r2SCAN+rVV10 predicts that AsBa2Br (R-3m) has a VB1–VB2 splitting of 0.00 eV. r2SCAN gives O7Pb2Te2 (Cm) a VB1–VB2 splitting of 0.25 eV. r2SCAN predicts that B2Ca3N4 (C2/m) has a VB1–VB2 splitting of 0.33 eV. r2SCAN predicts that GaHO5S (C2/c) has a VB1–VB2 splitting of 0.15 eV.